Calculated properties

clean W(110) surface, (cyclopentadienyl)tris(dimethylamido)hafnium adsorbed on a full inhibitor layer of acetic acid (bound by AcOH → C2H3O2* + ½ H2; 7.4 per nm²), in-plane cell area 1.48 nm² by transition-state theory on optB88-vdW//r2SCAN+rVV10 (remark: not checked against measurements; with estimated vibrations) => log10 of the molecular desorption rate constant in s⁻¹ at 150 °C 11.1, log10 of the molecular desorption rate constant in s⁻¹ at 250 °C 12.6